DFT results

## NbS3-HP (space group P21/m), (10-1) surface
r2SCAN+rVV10 results
surface energy per unit area: 0.20 J/m²

## RuTa2O6 (space group P42/mnm), (100) surface
r2SCAN meta-GGA results
surface energy per unit area: 1.64 J/m²

## Ba3Ca4H12Cl2 (space group P-6), (21-30) surface
r2SCAN meta-GGA results
surface energy per unit area: 0.49 J/m²

## Mg2SnGeAs4 (space group I-42m), (1 0 2) slab
r2SCAN+rVV10 results
surface energy per unit area: 0.73 J/m²

## MgWO4 (space group P-1), (1 0 0) slab
r2SCAN meta-GGA results
surface energy per unit area: 0.42 J/m²

## Lu2Mn2B7C (space group Pmc2_1), (1 2 1) slab
r2SCAN meta-GGA results
surface energy per unit area: 2.18 J/m²

## Ta7N9 (space group P321), (01-11) slab
r2SCAN meta-GGA results
surface energy per unit area: 2.09 J/m²

## Dy2NiSn6 (space group Cmmm), (1 1 0) slab, treated as non-magnetic
r2SCAN meta-GGA results
surface energy per unit area: 0.89 J/m²